First-principles data

## bare Ru(0001), reaction RuO4 → RuO3* + O* at a full inhibitor layer of benzenethiol (bound by PhSH → C6H5S* + ½ H2; 1.9 per nm²), 1.57 nm² cell, gas at 10 Pa
transition-state theory on r²SCAN+rVV10 results
remark: not checked against measurements; an unconfirmed saddle; the inhibitors move aside, over an unknown barrier; with estimated vibrations
log10 of the reverse rate constant in s⁻¹ (250 °C): 5.1
log10 of the reaction probability per collision (250 °C): 0.0

## clean Cu(110) surface, reaction Ru(tmm)(CO)3 → Ru(CO)3* + tmm* (Ru(tmm)(CO)3 = tricarbonyl(trimethylenemethane)ruthenium), cell footprint 1.08 nm², gas pressure set to 10 Pa
transition-state theory on r²SCAN+rVV10 results
remark: this method missed its lab check on sticking probabilities; a higher saddle may lie on the way; crowded by its periodic images
log10 of the reverse rate constant in s⁻¹ (250 °C): 5.2

## clean W(110) surface, reaction C2H5S* → C2H5* + S* at a full inhibitor layer of diethyl disulfide (bound by Et2S2 → 2 C2H5S*; 2.7 per nm²), supercell area of 1.48 nm²
transition-state theory on optB88-vdW//r²SCAN+rVV10 results
remark: r2SCAN+rVV10 missed its lab check on layers' densities and losses; the products may lie far above their lowest places; with estimated vibrations
log10 of the reverse rate constant in s⁻¹ (250 °C): 3.3

## clean TiN(100), reaction [C4H9S]* + RuCpEt(CO)2 → [C4H9S]Ru(C5H5)Et(CO)* + CO (RuCpEt(CO)2 = dicarbonyl(cyclopentadienyl)(ethyl)ruthenium) at a full inhibitor layer of butanethiol (bound by BuSH → C4H9S* + ½ H2; 5.6 per nm²), less one molecule per cell,, cell footprint 1.78 nm², gas pressure set to 10 Pa
transition-state theory on r²SCAN+rVV10 results
remark: not checked against measurements; a higher saddle may lie on the way; from a constrained structure, not a true saddle; its electronic state is in doubt; other bonds change too; the reference layer relaxed to a lower form; with estimated vibrations
log10 of the reverse rate constant in s⁻¹ (250 °C): 2.7

## non-crystalline HfO₂ with 6.7 surface OH groups per square nanometer, reaction O-H* + HfCl4 → O-HfCl3* + HCl at a full inhibitor layer of pinacolborane (bound by HBpin + H* → BC6H12O2* + H2; 3.3 per nm²), less one molecule per cell,, cell footprint 1.19 nm², gas pressure set to 10 Pa
transition-state theory on ωB97M-V//r²SCAN+rVV10 results
remark: not checked against measurements; from a constrained structure, not a true saddle; one patch of a glass that a learned potential made; the rate leaves out the wait in a deeper state, so may be far too fast; the top may be a constrained point on the way into the layer; with estimated vibrations
log10 of the reverse rate constant in s⁻¹ (250 °C): 8.5
log10 of the reaction probability per collision (250 °C): 0.0

## clean (001) surface of C54-TiSi₂, reaction C4H10O3P* + H2O → BuPO3H2 + OH* at a full inhibitor layer of butylphosphonic acid (bound by BuPO3H2 → PC4H10O3* + H*; 3.8 per nm²), cell footprint 1.57 nm², gas pressure set to 10 Pa
transition-state theory on optB88-vdW//r²SCAN+rVV10 results
remark: r2SCAN+rVV10 missed its lab check on layers' densities and losses; the saddle may be that of another motion; the slab has a lower form
log10 of the reverse rate constant in s⁻¹ (250 °C): 12.3
log10 of the reaction probability per collision (250 °C): -24.5

## wz-CoO(0001) with 5.7 bridging OH nm⁻², as a model of the native oxide on cobalt, reaction MoCl5 → MoCl4* + Cl* at a full inhibitor layer of 3-hexyne (bound by hexyne + H* → C6H11*; 2.8 per nm²), cell footprint 1.40 nm², gas pressure set to 10 Pa
transition-state theory on rev-vdW-DF2//r²SCAN+rVV10 results
remark: not checked against measurements; from a constrained structure, not a true saddle; its electronic state is in doubt; this method nearly closes the oxide's gap; with estimated vibrations
log10 of the reverse rate constant in s⁻¹ (400 °C): 4.6

## methylated amorphous SiO2 (a model of SiOCH), with 2.8 Si-CH3 and 1.4 OH per nm², reaction O-H* + Co(iPr-amd)2 → O-Co(iPr-amd)* + HiPr-amd (Co(iPr-amd)2 = bis(N,N'-diisopropylacetamidinato)cobalt) at a full inhibitor layer of (dimethylamino)trimethylsilane (bound by SiMe3(NMe2) + H* → SiC3H9* + C2H7N; 0.7 per nm²), 1.45 nm² cell, gas at 10 Pa
transition-state theory on rev-vdW-DF2//r²SCAN+rVV10 results
remark: not checked against measurements; from a constrained structure, not a true saddle; its electronic state is in doubt; one patch of a glass that a learned potential made; the slab may have a lower form; with estimated vibrations
log10 of the reverse rate constant in s⁻¹ (250 °C): 8.6

## non-crystalline Al₂O₃ with 7.2 surface OH groups per square nanometer, reaction MoCl5 → MoCl4* + Cl* at a full inhibitor layer of (dimethylamino)dimethyl(3,3,3-trifluoropropyl)silane (bound by SiMe2(C2H4CF3)(NMe2) + H* → SiC5H10F3* + C2H7N; 1.8 per nm²), cell footprint 1.11 nm², gas pressure set to 10 Pa
transition-state theory on optB88-vdW//r²SCAN+rVV10 results
remark: not checked against measurements; a product has no bond to the surface, and might desorb; a surface atom is drawn up, over an unknown barrier; an unconfirmed saddle; one patch of a glass that a learned potential made; other bonds change too; the slab has a lower form; with estimated vibrations
log10 of the reverse rate constant in s⁻¹ (400 °C): 0.2

## clean Mo(110) surface, reaction C5H15N2Si* → CH3* + C4H12N2Si* at a full inhibitor layer of tris(dimethylamino)(methyl)silane (bound by SiMe(NMe2)3 → SiC5H15N2* + C2H6N*; 1.3 per nm²), supercell area of 1.54 nm²
transition-state theory on optB88-vdW//r²SCAN+rVV10 results
remark: r2SCAN+rVV10 missed its lab check on layers' densities and losses; a higher saddle may lie on the way; the products may lie far above their lowest places; with estimated vibrations
log10 of the reverse rate constant in s⁻¹ (250 °C): 8.3

## bare cubic-phase TaN(100) with a distortion, reaction MoO2Cl2 → MoOCl2* + O* at a full inhibitor layer of aniline (bound by aniline → C6H6N* + ½ H2; 3.9 per nm²), cell footprint 1.54 nm², gas pressure set to 10 Pa
transition-state theory on r²SCAN+rVV10 results
remark: not checked against measurements; from a constrained structure, not a true saddle; its electronic state is in doubt; other bonds change too; the ideal slab's distortion is peculiar to this cell; with estimated vibrations
log10 of the reverse rate constant in s⁻¹ (400 °C): -5.9
log10 of the reaction probability per collision (400 °C): 0.0

## hydroxylated monoclinic ZrO2(-111), with 4.5 bridging OH per nm², reaction Mo(cht)(CO)3 → Mo(cht)(CO)2* + CO (Mo(cht)(CO)3 = tricarbonyl(cycloheptatriene)molybdenum), 1.33 nm² cell, gas at 10 Pa
transition-state theory on ωB97M-V//r²SCAN+rVV10 results
remark: r2SCAN+rVV10 missed its lab check on sticking probabilities; a lower, reacted state exists; the saddle may be that of another motion; with estimated vibrations
log10 of the reverse rate constant in s⁻¹ (250 °C): 0.4
log10 of the reaction probability per collision (250 °C): -14.1

## hydroxylated hexagonal La₂O₃(0001) slab with a surface OH concentration of 10.0 nm⁻², reaction MoO2Cl2 → MoO2Cl* + Cl*, cell footprint 1.20 nm², gas pressure set to 10 Pa
transition-state theory on optB88-vdW//r²SCAN+rVV10 results
remark: r2SCAN+rVV10 missed its lab check on sticking probabilities; a higher saddle may lie on the way; an unconfirmed saddle; other bonds change too; the product is barely a minimum; the slab has a lower form; the surface has many forms, and lower ones may exist; with estimated vibrations
log10 of the reverse rate constant in s⁻¹ (250 °C): 12.3

## β-Si3N4(0001) with 6.0 OH and 6.0 NH per nm², carrying the product of O-H* + Mo(NMe2)4 → O-Mo(NMe2)3* + HNMe2, reaction Mo(NMe2)3* + H2 → MoH(NMe2)2* + HNMe2, 1.50 nm² cell, gas at 10 Pa
transition-state theory on r²SCAN+rVV10 results
remark: not checked against measurements; the precursor's own reaction is doubtful; the slab has a lower form
log10 of the reverse rate constant in s⁻¹ (250 °C): 7.6
log10 of the reaction probability per collision (250 °C): -13.2